| Crystal | Symmetry | Case | Method | Result |
|---|---|---|---|---|
| fluorite-type cobalt disilicide | - | (001) in-plane biaxial strain of -1% | PBEsol+DMFT | maximum PM-phase persistent d-shell moment 0.064 μB; maximum instantaneous local moment of a d shell 1.271 μB; quasiparticle mass renormalization 1.106 |
| Sn3S5Se | R3 | - | rVV10 | electron effective mass m* 0.36 m0 |